First-principles data

When Hg on Mg's site in MgO in Fm-3m (charge +2, spin 1, about Oh symmetry, nucleus: O with 5 Mg at 2.13 to 2.16 Å and 1 Hg at 2.15 Å, 2.15 Å from the atom with the most spin, mean of 6 alike) is calculated with DFT-HSE06, the p-orbital spin population in the atom's PAW sphere is 0.216 electrons. When a complex of a fluorine substitutional on oxygen and a nitrogen substitutional on oxygen in theta-Al2O3 (charge +1, spin 1/2, on the O site with 3 Al at a mean 1.83 Å and the O site with 3 Al at a mean 1.79 Å, about C1 symmetry, nucleus: O with 3 Al at 1.76 to 1.90 Å, 2.62 Å from the atom with the most spin) is calculated with DFT-HSE06, the p-orbital spin population in the atom's PAW sphere is 0.047 electrons. When a cadmium substitutional on gallium in monoclinic Ga2O3 (charge +1, spin 1, on the Ga site with 6 O at a mean 2.00 Å, about Cs symmetry, nucleus: O with 2 Ga at 1.83 Å and 1 Cd at 2.06 Å, 3.14 Å from the atom with the most spin) is calculated with DFT-HSE06, the p-orbital spin population in the atom's PAW sphere is 0.137 electrons. When Mg on B's site next to interstitial H in BN in F-43m (charge +1, spin 1/2, about Cs symmetry, nucleus: N with 4 B at 1.55 to 1.57 Å, 2.36 Å from the atom with the most spin) is calculated with DFT-HSE06 (remark: probably depends on the cell's size), the p-orbital spin population in the atom's PAW sphere is 0.050 electrons. We ran DFT-HSE06 on a complex of a germanium substitutional on zirconium and a tantalum substitutional on zirconium in monoclinic ZrO2 (charge 0, spin 1/2, about C1 symmetry, nucleus: O with 3 Zr at 2.09 to 2.18 Å, 2.54 Å from the atom with the most spin) (remark: this charge is never the stable one) and found that its p-orbital spin population in the atom's PAW sphere is 0.026 electrons. When a complex of a nitrogen substitutional on oxygen and a zirconium substitutional on hafnium in ferroelectric orthorhombic HfO2 (charge 0, spin 1/2, on the O site with 3 Hf at a mean 2.10 Å, about C1 symmetry, nucleus: N with 2 Hf at 2.10 to 2.18 Å and 1 Zr at 2.19 Å, part of the defect and with the most spin) is calculated with DFT-HSE06 (remark: the electron may be partly the host's own), the p-orbital spin population in the atom's PAW sphere is 0.522 electrons. We ran DFT-HSE06 on a chromium substitutional on aluminum in wurtzite AlN in P63mc, #186 (charge -2, spin 5/2, about C3v symmetry, nucleus: N with 4 Al at 1.88 to 1.90 Å, 3.22 Å from the atom with the most spin) and found that its p-orbital spin population in the atom's PAW sphere is 0.008 electrons. When a complex of an aluminum substitutional on hafnium and a nitrogen substitutional on oxygen in ordered Hf0.5Zr0.5O2 in Pc, #7 (polar orthorhombic phase, Hf and Zr in alternate (001) planes, charge +3, spin 1/2, on the O site with 2 Hf and 1 Zr at a mean 2.11 Å, about C1 symmetry, nucleus: O with 1 N at 1.32 Å, 1 Hf at 2.16 Å and 1 Zr at 2.54 Å, 1.32 Å from the atom with the most spin) is calculated with DFT-HSE06, the p-orbital spin population in the atom's PAW sphere is 0.179 electrons. We ran DFT-HSE06 on S on O's site next to Sn on Si's site in α-quartz SiO2 in P3221 (charge +1, spin 1/2, about C1 symmetry, nucleus: O with 1 Si at 1.62 Å and 1 Sn at 1.91 Å, 3.04 Å from the atom with the most spin) and found that its p-orbital spin population in the atom's PAW sphere is 0.021 electrons. We ran DFT-HSE06 on Ir on Ga's site in wurtzite GaN in P63mc (charge -1, spin 3/2, about C3v symmetry, nucleus: N with 3 Ga at 1.90 to 1.91 Å and 1 Ir at 2.14 Å, 2.14 Å from the atom with the most spin, mean of 3 alike) and found that its p-orbital spin population in the atom's PAW sphere is 0.088 electrons. We ran DFT-HSE06 on a copper substitutional on germanium in rutile GeO2 (charge +1, spin 2, about C2v symmetry, nucleus: O with 2 Ge at 1.83 to 1.87 Å and 1 Cu at 1.90 Å, 1.9 Å from the atom with the most spin, mean of 2 alike) and found that its p-orbital spin population in the atom's PAW sphere is 0.145 electrons.